According to rev-vdW-DF2, the band of the Si-O stretch of O bonded to Ir and Si (one mode per cell) at the reacting site after the step O-H* + Ir(MeCp)(chd) → O-Ir(chd)* + MeCpH (chd = 1,3-cyclohexadiene) on α-cristobalite SiO2(101) with 4.9 single silanols per nm² (1.6 nm² cell) (remark: not checked against measurements; the product may have lower forms) has an infrared intensity (per cell, field normal to the surface) of 280 km/mol.